Computed values

| compound | space group | method | γ_surf [J m⁻²] |
|---|---|---|---|
| (100) Cs2AgSbCl6 double perovskite surface | Fm-3m | r2SCAN+rVV10 | 0.27 |
| (100) Ti6VIr5 surface | Cmmm | r2SCAN meta-GGA | 2.35 |